monoclinic GeAs [C2/m], sheet, 1 layer by rev-vdW-DF2 → cleavage energy Ecl 0.41 J/m^2
FeCl2 [R-3m], sheet, 3 layers by rev-vdW-DF2 → cleavage energy Ecl 0.24 J/m^2
CdI2-type HfSe2, 2D sheet, 2 monolayers by CHGNet 0.3.0+D3(BJ) (machine-learned potential) → cleavage energy Ecl 0.46 J/m^2
ordered ZrSe1.5S0.5 [Cm, No. 8], 2D sheet, 2 monolayers by PET-OMat-S+D3(BJ) (machine-learned potential) → cleavage energy Ecl 0.45 J/m^2
Sb2SeTe2 [R-3m, No. 166], 2D sheet, thickness 1 layer by PBE+D4 → cleavage energy Ecl 0.47 J/m^2
InGaSeTe [Cm], sheet, 1 layer by PET-OMAD-S+D3(BJ) (machine-learned potential) → cleavage energy Ecl 0.66 J/m^2
alpha-V2O5 [Pmmn, No. 59], 2D sheet, 2 monolayers by SevenNet-0+D3(BJ) (machine-learned potential) → cleavage energy Ecl 0.41 J/m^2
LaTe3 [Cmcm, No. 63], 2D sheet, 2 monolayers by PBE+D3(BJ) (remark: doubtful) → cleavage energy Ecl 0.57 J/m^2
BiSbTe3 [P2/m, No. 10], 2D sheet, 3 monolayers by PBE+D3 (remark: doubtful: it includes the strain energy of another functional's geometry) → cleavage energy Ecl 0.34 J/m^2
HfZrS4 [C2/m], sheet, 2 layers by PET-OMAD-S+D3(BJ) (machine-learned potential) → cleavage energy Ecl 0.71 J/m^2
BiSbS3 [C2/m, No. 12], 2D sheet, 2 monolayers by MACE-MPA-0+D3(BJ) (machine-learned potential) → cleavage energy Ecl 0.28 J/m^2
MoSTe [P63mc, No. 186], 2D sheet, 4 monolayers by SevenNet-l3i5+D3(BJ) (machine-learned potential) → cleavage energy Ecl 0.60 J/m^2
Bi4Sb2Te9 [C2/m], sheet, 2 layers by r²SCAN+D3(BJ) (remark: doubtful) → cleavage energy Ecl 0.29 J/m^2
4H-GaSe, 2D sheet, thickness 1 layer by PBEsol+D3(BJ) → cleavage energy Ecl 0.47 J/m^2
In2SbI [P63mc, No. 186], 2D sheet, 2 monolayers by r²SCAN+D3(BJ) → cleavage energy Ecl 0.22 J/m^2
ordered SnS1.5Se0.5 [Pmn21, No. 31], 2D sheet, 2 monolayers by PBE+D3(BJ) → cleavage energy Ecl 0.34 J/m^2
1T-TiSe2 [P-3m1], sheet, 2 layers by PBE+D3(BJ) → cleavage energy Ecl 0.60 J/m^2
rhombohedral Bi2Te3, 2D sheet, thickness 1 layer by r²SCAN+D3(BJ) → cleavage energy Ecl 0.32 J/m^2
BiSb3Se3Te3 [Pm, No. 6], 2D sheet, 3 monolayers by PET-OMat-S+D3(BJ) (machine-learned potential) → cleavage energy Ecl 0.40 J/m^2
Zr2TiS3Se3 [R3], sheet, 1 layer by PBE+D3(BJ) → cleavage energy Ecl 0.45 J/m^2
Ge2C3 [R3m, No. 160], 2D sheet, thickness 1 layer by rev-vdW-DF2 (remark: doubtful) → cleavage energy Ecl 0.47 J/m^2
Bi2Te2Se [R-3m, No. 166], 2D sheet, 2 monolayers by DFT (LDA) → cleavage energy Ecl 0.28 J/m^2
PdTa2S3Se3 [Cm, No. 8], 2D sheet, thickness 1 layer by PBE+D3(BJ) → cleavage energy Ecl 0.52 J/m^2
WSSe [R3m], sheet, 1 layer by DFT (LDA) → cleavage energy Ecl 0.22 J/m^2